Computed values

| Crystal | Space group | System | Theory | Remark | Result |
|---|---|---|---|---|---|
| V4InAlC2 | P-6m2 | - | PET-OMAD-S (machine-learned potential) | - | bulk elastic modulus 161 GPa |
| TiRu3O8 | No. 10 | neutral vacant O site (site 1 of 4), 48-atom cell, chemical potentials of the pure elements | DFT-HSE06 | doubtful: it includes the strain energy of another functional's geometry | defect formation enthalpy ΔH_f 2.83 eV |
| ordered HgSe0.5Te0.5 | No. 115 | substitutional Sb on the Se site, 1 in every 8 substituted | SG4 | doubtful: it includes the strain energy of another functional's geometry | ΔE_sub 1.03 eV |
| RbLiZnSe2 | No. 119 | substitutional Sb on the Se site, 1 in every 18 substituted | DFT-r2SCAN | doubtful | calculated widest band gap in the vicinity of the Fermi level 0.999 eV |